Compound & Space group & Method & Remark & Frequency of the strongest Raman line in HSE06 [cm⁻¹] \\
\hline
orthorhombic GaTbO$_3$ & Pnma, No. 62 & HSE06 & with a line 78% as strong at 259 cm⁻¹ & 510 \\
GdGaO3 & Pnma & HSE06 & with a line 94% as strong at 492 cm⁻¹ & 243 \\
orthorhombic BaCl2 & Pnma & HSE06 & with a line 91% as strong at 173 cm⁻¹ & 122 \\
orthorhombic Al$_2$InN$_3$ & Cmc2$_1$, No. 36 & HSE06 & with a line 82% as strong at 444 cm⁻¹ & 564 \\
pyrochlore In$_2$Mn$_2$O$_7$ & - & HSE06 & with a line 82% as strong at 525 cm⁻¹ & 302 \\
tetragonal CuLu$_2$O$_4$ & I4/mmm, No. 139 & HSE06 & with a line 81% as strong at 206 cm⁻¹ & 550 \\
trigonal Gd$_2$O$_2$Se & P$\bar{3}$m1, No. 164 & HSE06 & with a line 88% as strong at 104 cm⁻¹ & 399 \\
triclinic V$_2$NiO$_6$ & - & HSE06 & with a line 70% as strong at 924 cm⁻¹ & 1063 \\
Na2PdSe2 & Cmc21 & HSE06+D3 & with a line 80% as strong at 165 cm⁻¹ & 218 \\
monoclinic TbK$_3$F$_6$ & P2$_1$/c, No. 14 & HSE06 & with a line 71% as strong at 206 cm⁻¹ & 461 \\